Au$_3$Pd$_4$Cr in I4/mmm, tetragonal, NM calculation
functional: PBEsol
N(E) within ~0.4 eV of E$_F$: 1.166 states/eV per atom
energy referenced to the state obtained from a ferromagnetic (FM) initial guess: 834.0 meV per Cr atom

Sc2IrNi2Pt in C2/c, +1.12% shear strain between [001] and [010]
functional: PBEsol
N(E) within ~0.4 eV of E$_F$: 0.861 states/eV per atom
E(ε) − E(0): 0.470 meV per atom
shear stress component: 0.901 GPa

C$_{14}$H$_{12}$N$_2$Se$_4$ in P$\bar{1}$, triclinic
functional: BEEF-vdW
N(E) within ~0.4 eV of E$_F$: 0.108 states/eV per atom

ZnFe$_3$ in R$\bar{3}$m, rhombohedral, NM calculation
functional: optB86b-vdW
N(E) within ~0.4 eV of E$_F$: 1.491 states/eV per atom

AlB$_2$Sb$_3$ in P6$_3$mc, hexagonal
functional: PBEsol
N(E) within ~0.4 eV of E$_F$: 0.189 states/eV per atom

MgCo2AsP in Fmm2, I4mm order
functional: PBEsol
N(E) within ~0.4 eV of E$_F$: 0.626 states/eV per atom

SnCoLa$_2$ in Pnma, orthorhombic
functional: HSE12s
N(E) within ~0.4 eV of E$_F$: 0.588 states/eV per atom
DOS spin polarization near E$_F$: -14.58 %
maximum site-projected spin moment: 1.879 μB

Ta4MoRuC2N4 in Cm
functional: LAK
N(E) within ~0.4 eV of E$_F$: 0.397 states/eV per atom

Au$_3$Ba$_2$P$_3$ in Immm, orthorhombic
functional: r2SCAN
N(E) within ~0.4 eV of E$_F$: 0.331 states/eV per atom

Al$_5$CoRu$_5$Ti in I$\bar{4}$m2, tetragonal
functional: OFR2
N(E) within ~0.4 eV of E$_F$: 0.678 states/eV per atom

Bi$_2$SnIn$_9$ in P4/mmm, tetragonal, -1% (001) biaxial strain
functional: LDA
N(E) within ~0.4 eV of E$_F$: 0.502 states/eV per atom

PbTiScN in P$\bar{3}$m1, trigonal, P$\bar{3}$m1 ordering, 0% unlike pairs
functional: LDA
N(E) within ~0.4 eV of E$_F$: 0.494 states/eV per atom

NbHf$_3$O$_8$ in Cmmm, orthorhombic, under uniaxial strain of +2% in the [001] direction, other dimensions fixed
functional: PBEsol
remark: doubtful: a missing or small moment may come from starting with too little spin, or none
N(E) within ~0.4 eV of E$_F$: 0.400 states/eV per atom

Fe$_2$CrMn$_5$Mo$_4$ in C2/m, monoclinic
functional: r2SCAN
N(E) within ~0.4 eV of E$_F$: 1.174 states/eV per atom
G$_{VRH}$: 129.3 GPa
isotropic Young's modulus in the Voigt–Reuss–Hill (VRH) scheme: 339.2 GPa
polycrystalline Poisson's ratio ν (Hill average): 0.312
speed of sound (longitudinal, polycrystalline): 7.098 km s⁻¹
S-wave velocity of the polycrystalline material: 3.711 km s⁻¹

monoclinic ordered Ti2Mo0.5W0.5SeTe5 in Cm, no. 8
functional: MGGAC
N(E) within ~0.4 eV of E$_F$: 0.660 states/eV per atom

AlAuAg in Cmcm, orthorhombic
functional: LDA
N(E) within ~0.4 eV of E$_F$: 0.242 states/eV per atom

AlHfZr$_4$N$_6$ in C2/m, monoclinic, +1% (001) biaxial strain
functional: r2SCAN
N(E) within ~0.4 eV of E$_F$: 0.255 states/eV per atom
E(ε) − E(0): 2.948 meV per atom
mean in-plane stress (negative in compression): 3.654 GPa

Al$_3$In$_2$Sc$_2$Sb$_7$ in Cm, monoclinic
functional: PBEsol
N(E) within ~0.4 eV of E$_F$: 0.471 states/eV per atom

copper germanium sulfide in Cm, monoclinic, Cm site ordering
functional: HSE06
N(E) within ~0.4 eV of E$_F$: 0.153 states/eV per atom

SnAl$_2$GeSb$_2$Te$_8$ in Pm, monoclinic
functional: rev-vdW-DF2
N(E) within ~0.4 eV of E$_F$: 0.164 states/eV per atom

Si$_5$Te$_6$ in C2/m, monoclinic
functional: PBEsol
N(E) within ~0.4 eV of E$_F$: 0.394 states/eV per atom

TaCu3 in Pmmn
functional: r2SCAN
N(E) within ~0.4 eV of E$_F$: 0.325 states/eV per atom

barium bismuthate in Pm$\bar{3}$m, cubic
functional: r2SCAN
remark: doubtful: the cells may differ in a second way, such as a distortion that only some of them made, so their differences needn't come from the stated change
N(E) within ~0.4 eV of E$_F$: 0.141 states/eV per atom

Cd$_3$Al$_3$Rh$_4$Ir$_2$ in Pmmm, orthorhombic, lattice parameters set to Ir$_2$Rh$_4$Al$_3$Ga$_3$ values
functional: HSE03+SOC
N(E) within ~0.4 eV of E$_F$: 0.243 states/eV per atom

Cd2SnHg3Te6 in Cm, at 6 GPa
functional: WC
N(E) within ~0.4 eV of E$_F$: 0.303 states/eV per atom

Pd2Si3Ge in Pn-3m
functional: r2SCAN
N(E) within ~0.4 eV of E$_F$: 0.283 states/eV per atom

La$_6$As$_2$P$_3$Te in C2/m, monoclinic
functional: r2SCAN
N(E) within ~0.4 eV of E$_F$: 0.234 states/eV per atom
G$_{VRH}$: 43.04 GPa
isotropic Young's modulus in the Voigt–Reuss–Hill (VRH) scheme: 107.5 GPa
polycrystalline Poisson's ratio ν (Hill average): 0.249
speed of sound (longitudinal, polycrystalline): 4.772 km s⁻¹
S-wave velocity of the polycrystalline material: 2.760 km s⁻¹

Pt$_5$Hf$_3$ in Pbam, orthorhombic, lattice parameters set to Hf$_3$Rh$_5$ values
functional: MVS
remark: doubtful: the average over energy may be far from the value at the Fermi level itself, and can even change the other way
N(E) within ~0.4 eV of E$_F$: 0.513 states/eV per atom

triiron tetraselenide in Fd$\bar{3}$m, cubic
functional: optPBE-vdW
remark: not the ground state
N(E) within ~0.4 eV of E$_F$: 1.212 states/eV per atom
DOS spin polarization near E$_F$: -64.32 %
maximum site-projected spin moment: 2.460 μB
expt.: Fe3Se4 (monoclinic, pseudo NiAs type, C2/m): ordered moment 2.89 μB (powder, for Fe, 4.2 K, Fe(1) site, 2(c), neutron diffraction)

AuAg$_2$Pt$_3$Mg$_6$Ba$_3$ in Fmm2, orthorhombic, +3% (010) biaxial strain
functional: r2SCAN+SOC
remark: doubtful: the average over energy may be far from the value at the Fermi level itself, and can even change the other way
N(E) within ~0.4 eV of E$_F$: 0.420 states/eV per atom

CuCoBa$_2$N$_2$ in Pmmm, orthorhombic, lattice parameters set to Ca$_2$CoCuN$_2$ values
functional: PBEsol
N(E) within ~0.4 eV of E$_F$: 0.483 states/eV per atom

Sn$_3$W$_2$S$_2$Se$_8$ in P3m1, trigonal
functional: r2SCAN
N(E) within ~0.4 eV of E$_F$: 0.253 states/eV per atom